Simulation summary

Compound & Symmetry & Case & Theory & Remark & Result \\
\hline
initially bare tetragonal SrTiO3(001), SrO-ended, after replacing 5.0 O per nm² by S & - & reaction O(surface) + H2S(g) → S(surface) + H2O(g), 1.21 nm² cell & RPA@PBEsol//r²SCAN+rVV10 & not checked against measurements & mean energy change of the reaction on going from zero to this coverage -0.76 eV \\
an O vacancy near the interface of Al2SiO5 on GaN(0001) & - & 1.5 Å into the amorphous Al2SiO5 from interface 2, the N face, (000-1), of GaN against Al2SiO5, at a site bonded to 2 Al + 1 Si & hybrid DFT (HSE06) & one site in one model & total spin magnetization in charge state +1 1 μ_B; shortest Si-Al distance across the vacancy in charge state +1 2.85 Å; largest atomic Hirshfeld spin population, on Si, charge state +1 0.34 μ_B \\
a-Ga-Zn-O (cation ratio Ga:Zn = 2:1) & - & O atom (neighbours Ga at 1.85 Å (which has 5 O), Zn at 1.93 Å (4 O), Zn at 2.02 Å (4 O)), defect-free, quenched sample 5, 1 eV broadening, energy scale calibrated to ZnO's measured peak & r²SCAN with half a core hole & not checked against measurements; a learned potential made the glass & σ$_{peak}$ (O K-edge absorption, 1st of 3 peaks) 1.40 Mb; O K-edge XAS peak cross-section (peak 2 of 3) 0.66 Mb; O K-edge NEXAFS cross section at the 3rd of 3 maxima 0.57 Mb \\
monoclinic ZrO$_{2}$ & No. 14 & Cl at the O position neighboring Ge at the Zr position, charge 0, spin 1/2, on the O site with 3 Zr at a mean 2.09 Å, about C1 symmetry, nucleus: Zr with 6 O at 2.05 to 2.24 Å and 1 Cl at 2.44 Å, 4.57 Å from the atom with the most spin & hybrid DFT (HSE06) & this charge is never the stable one; the isotropic part is numerically unsure by about 3 MHz; the isotropic part lacks core polarization & ⁹¹Zr principal hyperfine coupling constant of smallest magnitude -7.64 MHz; intermediate-magnitude principal value of the ⁹¹Zr hyperfine tensor -8.03 MHz; largest-magnitude principal value of the ⁹¹Zr hyperfine tensor -14.1 MHz \\
C & No. 227 & Cd substitutional, net spin 2 μB at charge 0 and 1 μB at charge -1 & DFT (r2SCAN) & this method missed its lab check & (0/-1) defect level above the top of the valence band 2.14 eV; (0/-1) defect level below the bottom of the conduction band 2.22 eV \\
Ge(100)-2×1 saturated with one OH and one H per dimer (OH groups aligned on one side of the row) & - & band of the Ge-O stretch of OH bonded to Ge (3 modes per cell) at the reacting site after the step O-H* + SiMe3(NMe2) → O-SiMe3* + HNMe2, 1.3 nm² cell & DFT-PBEsol & not checked against measurements; the product may have lower forms; rough, from few k-points & per-cell infrared absorption intensity summed over x and y in the surface plane 110 km/mol \\
non-crystalline TiSi$_{2}$O$_{6}$ & - & one HCl molecule, at one cell's bottleneck, in a ring of 2 Ti, 4 Si and 6 O atoms, centred 1.8 Å from the nearest atom of the undisturbed glass, closest contact H to O 2.14 Å & r²SCAN+rVV10 & not checked against measurements; a learned potential made the glass; for the intact gas, which may also react with the glass & overall permeation barrier along the optimal minimum-energy path (MEP) through the glass, referenced to the isolated gas species 1.37 eV; ZPVE contribution to the permeation energy barrier 0.07 eV \\
NH$_{2}$* on hfac-precovered Rh(211) (1.7 hfac/nm²) & - & 1.78 nm² cell, hfac: hexafluoroacetylacetonate & r²SCAN+rVV10//rev-vdW-DF2 & the same calculation in rev-vdW-DF2 missed its lab check on clean surfaces; the layer has a lower arrangement that the search missed; the search may have missed a lower arrangement of the layer; the slab's lower magnetic state isn't used; the clean surface's cell may differ in width & change in E$_{ads}$ with respect to the pristine surface (positive = less strongly bound) -0.06 eV \\
gas-phase reaction Hf(CH3)2Cp2 + Si(OH)(NH2)3 → Hf(OSi(NH2)3)(CH3)2Cp + CpH & - & second reactant: a molecular model of a silanol on nitride; surface modeled: silicon nitride & ωB97X-D3(BJ) & the new group bends back onto the metal, which a surface may not allow & Δ$_{r}$S(298 K, 1 bar) -3.3 J/(mol K); ZPE contribution to the enthalpy of reaction -2.2 kJ/mol \\
hydroxylated α-cristobalite SiO$_{2}$(101) (single silanols, 4.9 OH/nm²) & - & surface O atom (bonded to Si, and to V of the adsorbate; 0.3 Å below the adsorbate-free surface's top heavy atom) beside the adsorbed product of the step O-H* + V(NMe2)4 → O-V(NMe2)3* + HNMe2, coverage 0.61 per nm² & PBEsol ΔSCF on r²SCAN+rVV10 geometries & its lab check passed, but had no case like this; the product may have lower forms & O 1s binding energy (referenced to the vacuum level of the adsorbate-free surface, calibrated to one measured line) 536.42 eV; binding energy offset of the oxygen 1s photoemission peak from the substrate's own peak -1.52 eV \\
outward diffusion of phosphorus at the Si/Ti-terminated C54-TiSi$_{2}$(131) surface & - & axes a < b < c, 1.4 P atoms/nm², from its most stable site up to 2.15 Å deep to that on the surface & r²SCAN+rVV10 on rescaled rev-vdW-DF2 geometries & not checked against measurements; a host atom moved far off its site; metastable, as a structure with a displaced host atom lies over 1 eV lower; the saddle leads to a state with a displaced host atom; not the effective barrier, as the route passes a lower minimum that would trap the atom & energy of the saddle point relative to the starting site, without zero-point energy 0.14 eV \\
an extra Pt atom in hydrogenated amorphous silicon nitride (SiN:H) with 20% H & - & charge +4, Fermi level at mid-gap, mean over cells' lowest sites & HSE06 on r²SCAN geometries & not checked against measurements; the glass is a bond-switching model; charge or spin leaves the guest in some cells; the guest binds to a flaw of the glass in some cells & solution energy (atomic Pt reference) 3.34 eV \\
splitting of surface-bound SiClF$_{3}$ into surface-bound SiClF$_{2}$ and one fluorine adatom on the molybdenum/silicon-terminated (110) face of tetragonal MoSi$_{2}$ & - & - & RPBE//rev-vdW-DF2 & DFT didn't follow the whole path & apparent activation energy relative to the gas-phase reactant 0.99 eV \\
reaction Zr(CH3NCH2)(N(CH3)2)* → Zr(N(CH3)2)* + CH3NCH2* on Al-terminated D023-ZrAl3(110) & - & - & harmonic transition-state theory on optB88-vdW//rev-vdW-DF2 & the same calculation in rev-vdW-DF2 missed its lab check on barriers & log10 k$_{f}$(200 °C) in s⁻¹ -0.5; log10 k$_{f}$(300 °C) in s⁻¹ 2.1; log10 k$_{f}$(400 °C) in s⁻¹ 3.9; log10 of the reverse rate constant in s⁻¹ at 300 °C, per site at unit coverages 9.2 \\
clean As-terminated Si(001)-(2×1) & - & neutral Pb atom on Si's site, 2.36 nm² cell & RPBE//r²SCAN+rVV10 & r2SCAN+rVV10 missed its lab check & layer-9-to-layer-2 segregation energy, negative values favour segregation -0.68 eV; segregation energy from the ninth to the third atomic layer (between the dimer rows), negative if favourable -0.49 eV; layer-9-to-layer-4 segregation energy, inter-row position, negative values favour segregation -0.35 eV; segregation energy from layer 9 to layer 4 (beneath a dimer row), negative if favorable 0.24 eV; segregation energy from layer 9 to layer 6, negative if favorable -0.02 eV \\
CF$_{2}$ adsorbed on Si(111) with monolayer OH termination of the top Si atoms & - & coverage 0.87 per nm², reacted: its C on 2 Si, inserted into a surface bond, and in the surface 1 Si-Si bond opened & RPBE-D3//r²SCAN+rVV10 & not checked against measurements; an idealized termination; other products may be lower & reaction energy for chemisorption from the gas, with reaction at the surface (negative = exothermic) -1.03 eV \\
polar Pca2_1 Hf$_{0.5}$Zr$_{0.5}$O$_{2}$(001) slab between two RuAl(110) electrodes held at the same potential & - & 8 cation planes thick, ordered alloy, CsCl-type RuAl strained to fit the film, abrupt single-domain model, polarization counted from cubic fluorite, with 1/2 O removed and 1/2 F added for each outermost cation at its top interface, polarized toward the top interface & RPBE on r²SCAN+rVV10 geometries & not checked against measurements; includes any change in the interface's reconstruction & energy change from the stoichiometric interface (relative to O2 and F2 at 0 K, uncorrected) -0.28 eV per O replaced \\
amorphous In-Ga-Zn-O (In:Ga:Zn = 1:1:2) & - & O atom (bonded to 1 In, 1 Ga and 1 Zn; 2.69 Å from the defect) at interstitial H (charge +1; as a hydroxyl; nearest metals Zn at 2.5 Å, Zn at 2.5 Å, In at 2.7 Å, In at 2.7 Å and In at 2.7 Å) & HSE06 on r²SCAN geometries & such values missed their lab check; a learned potential made the glass; includes a lasting rearrangement of the glass & oxygen-17 quadrupolar coupling C_Q 4.47 MHz \\
bare amorphous HfO2 & - & etch step F2(g) → 2 F (together on 1 Hf), with the surface's Hf-O and O-O formed, and O-Hf parted (F2 breaking its F-F bond), 1.19 nm² cell & r²SCAN+rVV10 & one patch of a glass that a learned potential made; other bonds change too & difference in zero-point vibrational energy between the product and the separated reactants 0.08 eV \\
IrO2 & P42/mnm & interstitial B, most stable site, B next to 4 O, B taken from B2H6 with release of H2 & r²SCAN+rVV10 on rescaled r²SCAN geometries & not checked against measurements & dissolution energy neglecting zero-point vibrations -0.49 eV; ZPE-corrected solution energy (ZPE from r2SCAN) -0.79 eV \\
a single Au adatom on Zr(0001) & - & - & DFT-PBEsol & - & nearest-neighbor Zr distance at the lowest-energy site 2.74 Å; vertical distance above the outermost atom of the clean surface, at the minimum-energy site 1.96 Å; unsigned Hirshfeld spin moment of the adatom in its ground-state adsorption site 0.00 μ_B; hcp-hollow energy minus fcc-hollow energy 0.113 eV \\
As dangling bond (backed by three Ga) with added OH near the interface of HfO2 on GaAs(110) & - & 1.1 Å into the GaAs from interface 2, the lower (110) face of GaAs against HfO2 & hybrid DFT (HSE06) & one site in one model; the passivant doesn't stay bonded at the defect; the defect moves or rebonds away from this site; its depth differs with its charge; this method missed its lab check & 75As isotropic hyperfine interaction at the main spin-bearing atom, charge state -1 174.2 MHz \\
antiparallel bilayer HfS$_{2}$ sliding from AbC AcB to AbC BaC stacking & - & at +4% biaxial strain, sites lettered from the bottom, anions in capitals & rev-vdW-DF2 & not checked against measurements; this method probably binds layers somewhat too strongly & interlayer binding energy 16.37 meV/Å^2; energy barrier for interlayer sliding 12.93 meV per unit cell; interlayer sliding barrier per unit area 1.055 meV/Å^2 \\
hydrolytic cleavage of the silicon–oxygen bond of the low-k organosilicate model compound Si(CH$_{3}$)(OH)$_{2}$-OSiH$_{3}$ by H$_{3}$O⁺ in aqueous acid & - & 1 further explicit water, etchant at 1 mol/L, associative path & DLPNO-CCSD(T)/CBS//B3LYP-D4 plus ωB97M-V/SMD solvation & this method missed its lab check; with so few waters the barrier may be far off & effective activation Gibbs energy at 25 °C (maximum rise above the lowest preceding minimum, reactants included) 81.3 kJ/mol; log10 of the pseudo-first-order Eyring rate constant per bond in s⁻¹ at 25 °C and 1 mol/L etchant -1.4 \\
w-AlN & - & Y at the Al position, net spin 1 μB at charge +1 and 0 μB at charge 0 & DFT (r2SCAN) & one charge would lose its carrier to a band; from an extrapolated curve; such barriers missed their lab check, and real ones can be far lower & Marcus activation energy for hole capture by the defect in charge state 0 0.27 eV \\
gas-phase reaction TiPh(OMe)3 → Ti(OMe)3 + Ph & - & - & ωB97M-V//PBE0-D3(BJ) & not checked against measurements & ΔG (700 K, 1 bar) 139 kJ/mol \\
the reaction Ir(acac)(CO)2* + O* → Ir(CH3C(O)CC(CH3)O)(CO)2* + OH* on Ir(211) precovered with 7.7 O per nm² & - & 1.82 nm² cell, acac: acetylacetonate & RPBE//rev-vdW-DF2 & - & E$_{TS}$(covered) − E$_{TS}$(clean), both relative to the gas phase 2.63 eV \\
Me3Si-N(CH3)2 on the bare GaP(110) surface & - & coverage 0.80 per nm², intact & r²SCAN+rVV10 & this method missed its lab check & energy of adsorption, negative when adsorption is favorable -1.11 eV \\
an extra Ta atom in hydrogenated amorphous silicon nitride (SiN:H) with 20% H & - & charge +4, Fermi level at mid-gap, mean over cells' lowest sites & r²SCAN+rVV10 on r²SCAN geometries & not checked against measurements; the glass is a bond-switching model; the guest binds to a flaw of the glass in some cells & solution energy relative to bulk Ta 6.24 eV; solution energy (atomic Ta reference) -2.07 eV \\
a-In-Zn-O (cation ratio In:Zn = 1:5) & - & O atom (neighbours Zn at 1.88 Å (which has 4 O), Zn at 2.00 Å (4 O), In at 2.03 Å (5 O); 2.5 Å from the defect) at interstitial H (charge -1; as H on metal; nearest metals Zn at 1.7 Å, Zn at 1.7 Å, Zn at 2.1 Å, Zn at 2.6 Å and In at 3.1 Å) & DFT (r2SCAN) & not checked against measurements; a learned potential made the glass; usually not the lowest form at this charge; without the cell's charged background, about 0.2 eV higher per unit of positive charge; with the core hole its sign may differ & initial-state O 1s binding energy relative to the average for oxygen in the defect-free film -0.93 eV; initial-state O 1s core-level shift (CLS) from the same atom's binding energy in the pristine structure -0.93 eV \\
[Ta(C$_{6}$H$_{12}$NO$_{3}$)(OH)$_{2}$] in aqueous solution & - & distorted octahedral, singlet, ligand bound by 3 alcohol O and 1 amine N; ligand, in any protonation state: triethanolamine & ωB97M-V/SMD//B3LYP-D4 with no outer waters & - & Ta partial atomic charge (IAO) 1.94 e; intrinsic atomic orbital charge on the triethanolamine ligand -1.08 e; mean IAO charge of the hydroxo ligands -0.43 e; most positive H atomic charge (IAO) 0.417 e \\
chlorine substituting for oxygen in amorphous InGaZnO$_{4}$ & - & at an O site originally bonded to Ga at 1.83 Å, Zn at 1.93 Å, Zn at 1.96 Å, Fermi level at the conduction band minimum, against ½Cl2 and ½O2 & DD-PBE0 & a learned potential made the glass; not checked against measurements; one site in one model; includes a lasting rearrangement of the glass & E$_{f}$ (q = +1) 0.57 eV \\